## a-InGaZnO4 cooled at a rate of 270 × 10¹² K/s, 12 non-hydroxyl O atoms (those within 4 Å of the defect) at interstitial H (charge +1; as a hydroxyl; nearest metals In at 2.7 Å, Zn at 2.8 Å, In at 2.8 Å, In at 3.1 Å and In at 3.1 Å)
r²SCAN results
remark: not checked against measurements; a learned potential made the glass; includes a lasting rearrangement of the glass; without the cell's charged background, about 0.2 eV higher per unit of positive charge
site-averaged initial-state O 1s CLBE shift relative to the same sites without the defect: 0.05 eV